DFT results

| Compound | Method | Compound formation energy per bismuth atom in the random phase approximation [eV] |
|---|---|---|
| rock-salt lanthanum bismuthide | derived from the RPA on formation and cohesion (on PBEsol's orbitals) | -2.34 |